Calculated properties

formula & space group & method & bulk modulus [GPa] \\
\hline
ZnUO4 & P2/c & r2SCAN & 94 \\